formula & case & functional & remark & out-of-plane IR intensity per cell [km/mol] \\
\hline
α-cristobalite SiO2(101) with 4.9 single silanols per nm² & band of the torsion of OH bonded to Si (2 modes per cell) at the reacting site after the step O-H* + MoCl5 → O-MoCl4* + HCl, 1.6 nm² cell & r2SCAN+rVV10 & not checked against measurements; the product may have lower forms; less sure, as it couples to atoms that were held & 6.6 \\